PBEsol predicts that TiNb2Mo4Ag [C2/m, no. 12] (remark: doubtful: the average over energy may be far from the value at the Fermi level itself, and can even change the other way) has a density of states within about 0.4 eV of the Fermi level of 1.013 states/eV per atom.